DFT results

## C interstitial near the SiO2/4H-SiC(11-20) interface, 0.9 Å into the 4H-SiC from interface 1, bonded to 1 C + 2 Si at charge +2, bonded to 1 C + 3 Si at charge -2
HISS results
remark: one site in one model; a lower state of another sort isn't counted; the defect moves or rebonds away from this site; not converged with the cell's size; the same calculation in HSE06 missed its lab check
effective electron correlation energy, U_eff, of the defect in charge state -1: -0.37 eV

## self-trapped holes (a peroxide at charge +2) in amorphous InGaZnO4 of low density (5.53 g/cm³), on atoms within a few Å of an O site at the top of the valence band, originally bonded to Ga at 1.95 Å, Zn at 1.97 Å, Zn at 2.04 Å, Zn at 2.08 Å
HSE06 (relaxed in HSE06) results
remark: a learned potential made the glass; not checked against measurements, and a related check on crystals missed; one site in one model
effective correlation energy U: -1.36 eV